First-principles data

non-crystalline InGaZnO4 formed by cooling at 3 kelvin per picosecond, O atom (neighbours Ga at 1.87 Å (which has 3 O), Ga at 1.94 Å (3 O), Zn at 2.21 Å (4 O), In at 2.34 Å (5 O); 2.79 Å from the defect) at an O vacancy holding one H (charge 0; as H on metal; the missing O was bonded to 1 In and 2 Ga; nearest metals Ga at 1.8 Å, Ga at 2.2 Å, In at 2.4 Å, In at 3.2 Å and In at 3.7 Å) | r2SCAN meta-GGA (remark: a learned potential made the glass; it may ionize in a larger cell; this form is never the stable one in HSE06) | s-orbital spin population in the atom's PAW sphere: 0.007 electrons | p contribution to the atom's net spin in its projector augmented-wave (PAW) sphere: 0.039 electrons
a-In-Ga-O (cation ratio In:Ga = 1:1), Ga atom (neighbours O at 1.85, 1.86 and 1.86 Å; nearest metal Ga at 3.05 Å; 1.95 Å from the defect) with the most spin in its sphere at an O vacancy holding one H (charge 0; as H on metal; the missing O was bonded to 2 In and 1 Ga; nearest metals Ga at 2.0 Å, In at 2.0 Å, In at 2.1 Å, In at 3.7 Å and Ga at 3.7 Å) | HSE06 on r²SCAN geometries (remark: a learned potential made the glass; it may ionize in a larger cell; this form is never the stable one in HSE06) | s-orbital spin population in the atom's PAW sphere: 0.153 electrons | p contribution to the atom's net spin in its projector augmented-wave (PAW) sphere: 0.108 electrons | n_d↑ − n_d↓ in the atom's PAW sphere: 0.008 electrons
amorphous 2:1:3 indium-gallium-zinc oxide, O atom (neighbours Zn at 1.94 Å (which has 4 O), Zn at 2.00 Å (4 O), In at 2.11 Å (5 O), In at 2.44 Å (4 O); 3.03 Å from the defect) at an O vacancy with one H 3.0 Å away (charge 0; as H on metal; the missing O was bonded to 2 In and 2 Zn; the metals nearest to the vacant site are In at 1.8 Å, Zn at 2.1 Å, Zn at 2.1 Å, Zn at 2.5 Å and Zn at 3.4 Å) | HSE06 on r²SCAN geometries (remark: a learned potential made the glass; the structure isn't a minimum in HSE06; this form is never the stable one in HSE06) | s-orbital spin population in the atom's PAW sphere: 0.005 electrons | p contribution to the atom's net spin in its projector augmented-wave (PAW) sphere: 0.055 electrons
a-In-Zn-O (cation ratio In:Zn = 1:5), In atom (neighbours O at 2.06, 2.14, 2.14 and 2.27 Å; H at 1.81 Å; nearest metal Zn at 3.00 Å; 1.81 Å from the defect) at an O vacancy holding one H (charge 0; as H on metal; the missing O was bonded to 3 In; nearest metals In at 2.1 Å, In at 2.2 Å, In at 2.8 Å, In at 3.5 Å and Zn at 3.6 Å) | r2SCAN meta-GGA (remark: a learned potential made the glass; it may ionize in a larger cell; this form is never the stable one in HSE06) | s-orbital spin population in the atom's PAW sphere: -0.001 electrons | p contribution to the atom's net spin in its projector augmented-wave (PAW) sphere: 0.004 electrons | n_d↑ − n_d↓ in the atom's PAW sphere: 0.003 electrons
amorphous 10:1:1 indium-gallium-zinc oxide, In atom (neighbours O at 2.16, 2.16, 2.18, 2.19, 2.27 and 2.42 Å; nearest metal In at 3.22 Å; 6.21 Å from the defect) at an O vacancy holding one H (charge 0; as H on metal; the missing O was bonded to 2 In and 1 Ga; nearest metals Ga at 2.1 Å, In at 2.4 Å, In at 2.8 Å, In at 3.2 Å and In at 3.5 Å) | HSE06 on r²SCAN geometries (remark: a learned potential made the glass; it may ionize in a larger cell; this form is never the stable one in HSE06) | s-orbital spin population in the atom's PAW sphere: 0.004 electrons | p contribution to the atom's net spin in its projector augmented-wave (PAW) sphere: 0.002 electrons | n_d↑ − n_d↓ in the atom's PAW sphere: 0.001 electrons
a-In-Ga-O (cation ratio In:Ga = 2:1), Ga atom (neighbours O at 1.83, 1.84 and 1.88 Å; H at 1.60 Å; nearest metal Ga at 3.10 Å; 1.6 Å from the defect) at an O vacancy holding one H (charge 0; as H on metal; the missing O was bonded to 2 In and 2 Ga; nearest metals Ga at 1.9 Å, Ga at 2.1 Å, In at 2.2 Å, In at 2.6 Å and Ga at 3.4 Å) | LAK on r²SCAN geometries (remark: a learned potential made the glass; the structure isn't a minimum in HSE06; it may ionize in a larger cell; this form is never the stable one in HSE06) | s-orbital spin population in the atom's PAW sphere: 0.019 electrons | p contribution to the atom's net spin in its projector augmented-wave (PAW) sphere: 0.024 electrons | n_d↑ − n_d↓ in the atom's PAW sphere: 0.002 electrons
amorphous 4:1:1 indium-gallium-zinc oxide, O atom (neighbours Zn at 1.95 Å (which has 4 O), Zn at 1.99 Å (5 O), Zn at 2.13 Å (4 O), In at 2.14 Å (3 O); 3.32 Å from the defect) at an O vacancy with one H 4.2 Å away (charge 0; as H on metal; the missing O was bonded to 1 In and 2 Ga; the metals nearest to the vacant site are In at 1.9 Å, Zn at 2.0 Å, In at 2.4 Å, In at 2.5 Å and Ga at 3.4 Å) | LAK on r²SCAN geometries (remark: a learned potential made the glass; the structure isn't a minimum in HSE06; this form is never the stable one in HSE06) | s-orbital spin population in the atom's PAW sphere: 0.004 electrons | p contribution to the atom's net spin in its projector augmented-wave (PAW) sphere: 0.059 electrons
amorphous In-Ga-Zn oxide (In:Ga:Zn = 2:3:1), In atom (neighbours O at 2.09, 2.14, 2.15, 2.18, 2.41 and 2.48 Å; nearest metal Ga at 3.06 Å; 5.03 Å from the defect) at an O vacancy holding one H (charge 0; as H on metal; the missing O was bonded to 1 In, 1 Ga and 1 Zn; nearest metals Ga at 1.9 Å, Zn at 2.0 Å, In at 2.1 Å, In at 3.2 Å and In at 3.2 Å) | LAK on r²SCAN geometries (remark: a learned potential made the glass; it may ionize in a larger cell; this form is never the stable one in HSE06) | s-orbital spin population in the atom's PAW sphere: 0.002 electrons | p contribution to the atom's net spin in its projector augmented-wave (PAW) sphere: 0.000 electrons | n_d↑ − n_d↓ in the atom's PAW sphere: 0.000 electrons
amorphous 3:2:1 indium-gallium-zinc oxide, Ga atom (neighbours O at 1.80, 1.89 and 1.90 Å; nearest metal Zn at 2.66 Å; 1.83 Å from the defect) with the most spin in its sphere at an O vacancy with one H 3.4 Å away (charge 0; as H on metal; the missing O was bonded to 1 Ga and 3 Zn; the metals nearest to the vacant site are Zn at 1.7 Å, Ga at 1.8 Å, Zn at 2.0 Å, In at 3.2 Å and Ga at 3.5 Å) | HSE06 on r²SCAN geometries (remark: a learned potential made the glass; this form is never the stable one in HSE06) | s-orbital spin population in the atom's PAW sphere: 0.091 electrons | p contribution to the atom's net spin in its projector augmented-wave (PAW) sphere: 0.119 electrons | n_d↑ − n_d↓ in the atom's PAW sphere: 0.012 electrons
amorphous 1:2:1 indium-gallium-zinc oxide, Ga atom (neighbours O at 1.85, 1.88 and 1.93 Å; nearest metal Ga at 3.09 Å; 1.75 Å from the defect) with the most spin in its sphere at an O vacancy holding one H (charge 0; as H on metal; the missing O was bonded to 1 In, 2 Ga and 1 Zn; nearest metals Ga at 1.8 Å, In at 1.9 Å, Zn at 2.6 Å, Ga at 2.6 Å and In at 3.6 Å) | r2SCAN meta-GGA (remark: a learned potential made the glass; this form is never the stable one in HSE06) | s-orbital spin population in the atom's PAW sphere: 0.088 electrons | p contribution to the atom's net spin in its projector augmented-wave (PAW) sphere: 0.089 electrons | n_d↑ − n_d↓ in the atom's PAW sphere: 0.006 electrons
amorphous 1:4:1 indium-gallium-zinc oxide, Ga atom (neighbours O at 1.88, 1.90 and 1.98 Å; H at 2.16 Å; nearest metal Ga at 2.64 Å; 1.57 Å from the defect) at an O vacancy with one H 2.2 Å away (charge 0; as H on metal; the missing O was bonded to 3 Ga; the metals nearest to the vacant site are Ga at 1.6 Å, Ga at 1.7 Å, Ga at 2.4 Å, Ga at 3.7 Å and Ga at 3.7 Å) | HSE06 on r²SCAN geometries (remark: a learned potential made the glass; this form is never the stable one in HSE06) | s-orbital spin population in the atom's PAW sphere: 0.086 electrons | p contribution to the atom's net spin in its projector augmented-wave (PAW) sphere: 0.071 electrons | n_d↑ − n_d↓ in the atom's PAW sphere: 0.009 electrons
amorphous 1:3:2 indium-gallium-zinc oxide, Ga atom (neighbours O at 1.78, 1.80, 1.88 and 2.01 Å; nearest metal Ga at 2.80 Å; 2.1 Å from the defect) at an O vacancy (charge +1; the missing O was bonded to 3 Ga; nearest metals Ga at 2.1 Å, Ga at 2.5 Å, Ga at 2.6 Å, Zn at 2.7 Å and Ga at 3.5 Å) | HSE06 on r²SCAN geometries (remark: a learned potential made the glass; this form is never the stable one in HSE06) | s-orbital spin population in the atom's PAW sphere: 0.005 electrons | p contribution to the atom's net spin in its projector augmented-wave (PAW) sphere: 0.006 electrons | n_d↑ − n_d↓ in the atom's PAW sphere: 0.001 electrons
amorphous Ga-Zn oxide (Ga:Zn = 1:5), Ga atom (neighbours O at 1.80, 1.83 and 1.89 Å; H at 1.58 Å; nearest metal Zn at 2.82 Å; 1.58 Å from the defect) at an O vacancy holding one H (charge 0; as H on metal; the missing O was bonded to 2 Ga and 1 Zn; nearest metals Ga at 1.8 Å, Ga at 1.8 Å, Zn at 1.9 Å, Zn at 3.3 Å and Zn at 3.4 Å) | LAK on r²SCAN geometries (remark: a learned potential made the glass; it may ionize in a larger cell; this form is never the stable one in HSE06) | s-orbital spin population in the atom's PAW sphere: 0.000 electrons | p contribution to the atom's net spin in its projector augmented-wave (PAW) sphere: 0.004 electrons | n_d↑ − n_d↓ in the atom's PAW sphere: 0.009 electrons
amorphous In-Zn oxide (In:Zn = 5:1), In atom (neighbours O at 2.10, 2.12, 2.13, 2.14 and 2.37 Å; nearest metal In at 3.11 Å; 2.0 Å from the defect) with the most spin in its sphere at an O vacancy with one H 3.6 Å away (charge 0; as H on metal; the missing O was bonded to 4 In; the metals nearest to the vacant site are In at 2.0 Å, In at 2.2 Å, In at 2.4 Å, In at 2.5 Å and In at 3.5 Å) | LAK on r²SCAN geometries (remark: a learned potential made the glass; it may ionize in a larger cell; this form is never the stable one in HSE06) | s-orbital spin population in the atom's PAW sphere: 0.049 electrons | p contribution to the atom's net spin in its projector augmented-wave (PAW) sphere: 0.044 electrons | n_d↑ − n_d↓ in the atom's PAW sphere: 0.010 electrons
non-crystalline In2O3, In atom (neighbours O at 2.05, 2.08, 2.12 and 2.33 Å; nearest metal In at 3.26 Å; 2.1 Å from the defect) with the most spin in its sphere at an O vacancy with one H 3.3 Å away (charge 0; as H on metal; the missing O was bonded to 3 In; the metals nearest to the vacant site are In at 1.6 Å, In at 2.1 Å, In at 2.4 Å, In at 3.1 Å and In at 3.8 Å) | HSE06 on r²SCAN geometries (remark: a learned potential made the glass; this form is never the stable one in HSE06) | s-orbital spin population in the atom's PAW sphere: 0.062 electrons | p contribution to the atom's net spin in its projector augmented-wave (PAW) sphere: 0.058 electrons | n_d↑ − n_d↓ in the atom's PAW sphere: 0.009 electrons
a-In-Zn-O (cation ratio In:Zn = 1:2), In atom (neighbours O at 2.08, 2.09, 2.22 and 2.27 Å; nearest metal Zn at 2.97 Å; 1.92 Å from the defect) with the most spin in its sphere at an O vacancy with one H 3.9 Å away (charge 0; as H on metal; the missing O was bonded to 1 In and 3 Zn; the metals nearest to the vacant site are In at 1.9 Å, Zn at 1.9 Å, In at 2.4 Å, In at 2.6 Å and Zn at 3.2 Å) | r2SCAN meta-GGA (remark: a learned potential made the glass; it may ionize in a larger cell; this form is never the stable one in HSE06) | s-orbital spin population in the atom's PAW sphere: 0.058 electrons | p contribution to the atom's net spin in its projector augmented-wave (PAW) sphere: 0.042 electrons | n_d↑ − n_d↓ in the atom's PAW sphere: 0.007 electrons
a-In-Zn-O (cation ratio In:Zn = 1:1), H atom (neighbours Zn at 1.64 Å (which has 3 O), In at 1.91 Å (4 O); nearest O at 2.90 and 2.96 Å) at an O vacancy holding one H (charge 0; as H on metal; the missing O was bonded to 1 In and 2 Zn; nearest metals Zn at 1.6 Å, In at 2.1 Å, Zn at 2.3 Å, In at 2.9 Å and Zn at 3.4 Å) | r2SCAN meta-GGA (remark: a learned potential made the glass; this form is never the stable one in HSE06) | s-orbital spin population in the atom's PAW sphere: 0.011 electrons
a-Ga-Zn-O (cation ratio Ga:Zn = 1:1), Ga atom (neighbours O at 1.79, 1.85 and 1.87 Å; H at 1.64 Å; nearest metal Zn at 3.01 Å; 1.64 Å from the defect) at an O vacancy holding one H (charge 0; as H on metal; the missing O was bonded to 2 Ga and 1 Zn; nearest metals Ga at 1.7 Å, Ga at 1.9 Å, Zn at 2.3 Å, Zn at 3.0 Å and Zn at 3.3 Å) | LAK on r²SCAN geometries (remark: a learned potential made the glass; it may ionize in a larger cell; this form is never the stable one in HSE06) | s-orbital spin population in the atom's PAW sphere: 0.034 electrons | p contribution to the atom's net spin in its projector augmented-wave (PAW) sphere: 0.048 electrons | n_d↑ − n_d↓ in the atom's PAW sphere: 0.005 electrons
amorphous In-Ga oxide (In:Ga = 3:1), O atom (neighbours Ga at 1.89 Å (which has 4 O), Ga at 1.91 Å (3 O), In at 2.38 Å (6 O), In at 2.44 Å (7 O); 3.16 Å from the defect) at an O vacancy with one H 2.6 Å away (charge 0; as H on metal; the missing O was bonded to 2 In and 1 Ga; the metals nearest to the vacant site are Ga at 1.9 Å, In at 2.3 Å, In at 2.3 Å, Ga at 3.0 Å and In at 3.4 Å) | LAK on r²SCAN geometries (remark: a learned potential made the glass; this form is never the stable one in HSE06) | s-orbital spin population in the atom's PAW sphere: 0.005 electrons | p contribution to the atom's net spin in its projector augmented-wave (PAW) sphere: 0.055 electrons
amorphous 2:1:1 indium-gallium-zinc oxide, Ga atom (neighbours O at 1.86, 1.87, 1.95, 1.95 and 1.97 Å; nearest metal In at 2.95 Å; 5.31 Å from the defect) at an O vacancy with one H 2.4 Å away (charge 0; as H on metal; the missing O was bonded to 1 In and 2 Ga; the metals nearest to the vacant site are In at 1.8 Å, In at 2.4 Å, Ga at 2.6 Å, Zn at 3.0 Å and Ga at 3.5 Å) | HSE06 on r²SCAN geometries (remark: a learned potential made the glass; this form is never the stable one in HSE06) | s-orbital spin population in the atom's PAW sphere: 0.001 electrons | p contribution to the atom's net spin in its projector augmented-wave (PAW) sphere: 0.001 electrons | n_d↑ − n_d↓ in the atom's PAW sphere: 0.001 electrons
amorphous In-Ga oxide (In:Ga = 1:2), Ga atom (neighbours O at 1.85, 1.93, 1.97 and 1.98 Å; nearest metal Ga at 2.68 Å; 2.09 Å from the defect) at an O vacancy holding one H (charge 0; as H on metal; the missing O was bonded to 4 Ga; nearest metals Ga at 1.7 Å, Ga at 2.0 Å, Ga at 2.1 Å, Ga at 2.1 Å and Ga at 3.3 Å) | HSE06 on r²SCAN geometries (remark: a learned potential made the glass; this form is never the stable one in HSE06) | s-orbital spin population in the atom's PAW sphere: 0.044 electrons | p contribution to the atom's net spin in its projector augmented-wave (PAW) sphere: 0.061 electrons | n_d↑ − n_d↓ in the atom's PAW sphere: 0.020 electrons
a-In-Zn-O (cation ratio In:Zn = 2:1), Zn atom (neighbours O at 1.92, 1.96 and 2.01 Å; nearest metal In at 2.73 Å; 1.93 Å from the defect) at an O vacancy with one H 2.6 Å away (charge 0; as H on metal; the missing O was bonded to 3 In and 1 Zn; the metals nearest to the vacant site are In at 1.8 Å, Zn at 1.9 Å, In at 2.2 Å, In at 2.7 Å and In at 3.4 Å) | LAK on r²SCAN geometries (remark: a learned potential made the glass; the structure isn't a minimum in HSE06; it may ionize in a larger cell; this form is never the stable one in HSE06) | s-orbital spin population in the atom's PAW sphere: 0.032 electrons | p contribution to the atom's net spin in its projector augmented-wave (PAW) sphere: 0.047 electrons | n_d↑ − n_d↓ in the atom's PAW sphere: 0.018 electrons
a-Ga-Zn-O (cation ratio Ga:Zn = 5:1), Ga atom (neighbours O at 1.85, 1.85, 1.86 and 1.87 Å; nearest metal Ga at 3.06 Å; 4.67 Å from the defect) at an O vacancy with one H 2.3 Å away (charge 0; as H on metal; the missing O was bonded to 3 Ga; the metals nearest to the vacant site are Ga at 1.8 Å, Ga at 2.0 Å, Ga at 2.2 Å, Ga at 3.1 Å and Zn at 3.4 Å) | LAK on r²SCAN geometries (remark: a learned potential made the glass; this form is never the stable one in HSE06) | s-orbital spin population in the atom's PAW sphere: 0.003 electrons | p contribution to the atom's net spin in its projector augmented-wave (PAW) sphere: 0.002 electrons | n_d↑ − n_d↓ in the atom's PAW sphere: 0.001 electrons
a-In-Ga-O (cation ratio In:Ga = 1:5), O atom (neighbours Ga at 1.82 Å (which has 3 O), Ga at 1.88 Å (4 O), Ga at 2.00 Å (5 O); 1.69 Å from the defect) at an O vacancy holding one H (charge 0; as H on metal; the missing O was bonded to 3 Ga; nearest metals Ga at 1.9 Å, Ga at 1.9 Å, Ga at 2.5 Å, Ga at 3.3 Å and Ga at 3.5 Å) | LAK on r²SCAN geometries (remark: a learned potential made the glass; this form is never the stable one in HSE06) | s-orbital spin population in the atom's PAW sphere: 0.008 electrons | p contribution to the atom's net spin in its projector augmented-wave (PAW) sphere: 0.083 electrons